DFT-r2SCAN gives tetragonal ScRu₄Sn₆ (I-42m) a CIE L* of 73, an a* value of 0.00, a CIE b* of -4 and a CIELAB chroma of 4.